crystal & space group & system & theory & remark & result \\
\hline
gaseous HONO & - & name: nitrous acid & CCSD(T)//ωB97X-D3(BJ) & not checked against measurements & anion vertical detachment energy 0.73 eV \\
perovskite SrHfO3 with 1 Mg for Sr in 8 formula units & - & stress-free, space group Pm & DD-PBE0 on r2SCAN+rVV10 geometries & not checked against measurements & calculated band gap 6.38 eV \\
single-layer MoS2 after substitution of 5.7 S/nm² by O & - & A = 1.40 nm² per surface cell & HSE06//r2SCAN+rVV10 & - & shift of the vacuum level from the unmodified surface (against the potential deep in the slab) 0.72 eV \\
gaseous BH & - & name: boron monohydride & ωB97M-V//ωB97X-D3(BJ) & - & change in the cation's energy on relaxing from the neutral's geometry -0.01 eV \\
TiO2 (rutile phase, 8-f.u. supercell, 3 Ti replaced with Hf) & - & one quasi-random cell, stress-free, space group Imm2, the ideal rutile cell's axes a ≤ b, single domain at 0 K and fixed strain & DFT-LDA & the same calculation in r2SCAN+rVV10 missed its lab check; the cell is polar, so this may be a frozen ferroelectric's response; undoped rutile TiO2 comes out much too soft & permittivity between fields of ±1 MV/cm (along c) 77.1; polarization induced by 1 MV/cm (along c) 6.74 μC/cm²; energy density stored at 1 MV/cm (along c) 3.37 J/cm³ \\
prereaction complex for the ligand exchange AlH(CH3)2(g) + Zn(C2H5)2(g) → AlH(C2H5)(CH3)(g) + Zn(C2H5)(CH3)(g) & - & multiplicity: singlet & ωB97X-D3(BJ) & - & Zn-C distance (bond that the reaction forms) 3.71 Å; Zn-C Mayer bond order (bond that the reaction forms) 0.00 \\
reaction 2 Co(CH2CHCH2)(CO)3(g) + 1/2 Si2Cl6(g) + 5/2 H2(g) → Co2Si(s) + 3/2 CH3CHCH2(g) + 3/4 C2H4(g) + 6 CO(g) + 3 HCl(g) & - & - & r2SCAN+rVV10//rev-vdW-DF2 & this method missed its lab check, putting depositions too far uphill & electronic reaction energy 5.51 eV; reaction free energy with each gas at 1 bar (200 °C) 0.81 eV; reaction free energy with each gas at 1 bar (300 °C) -0.12 eV; reaction free energy with each gas at 1 bar (400 °C) -1.04 eV \\
free pair of neutral titanium and cesium atoms & - & pair energy minus the sum of the isolated-atom energies, lowest state found & scalar-relativistic MP2 & not checked against measurements; less sure, as one determinant describes the pair poorly & interaction energy (2.4 Å apart) 1.349 eV; interaction energy (2.6 Å apart) 0.850 eV \\
amorphous InGaZnO4 & - & In atom (bonded to 5 O; 2.61 Å from the defect) at interstitial H (charge +1; as a hydroxyl; nearest metals Zn at 2.2 Å, Ga at 2.3 Å, In at 2.4 Å, In at 2.6 Å and Zn at 2.7 Å) & LAK on r2SCAN geometries & such values missed their lab check, which had only other elements; a learned potential made the glass & quadrupole coupling C_Q of ¹¹⁵In 170 MHz \\
the gas-phase dissociation ZnMe2(SMe2) → ZnMe(SMe2) + CH3 & - & - & PBE0-D3(BJ)//ωB97X-D3(BJ) & not checked against measurements & bond dissociation energy at 0 K 3.05 eV \\
1T-hafnium disulphide & P-3m1 & Ta_i center & r2SCAN+rVV10 & a lower state may be missing; the spin is unsure & local moment on the Ta atom (charge +2, in its PAW sphere) 0.48 μB; local moment on the Ta atom (charge +1, in its PAW sphere) 0.81 μB; local moment on the Ta atom (charge 0, in its PAW sphere) 0.62 μB \\
SrTiO3 with the perovskite structure & - & fully strained epitaxial (110) film on SrIrO3, monoclinic Cc phase & r2SCAN+rVV10 & not checked against measurements; its symmetry isn't settled & mean bond length of Sr 2.752 Å; shortest bond of Sr 2.640 Å; effective coordination number of Sr 11.6; largest displacement of Sr from its ideal site 0.08 Å; mean bond length of Ti 1.951 Å; shortest bond of Ti 1.880 Å \\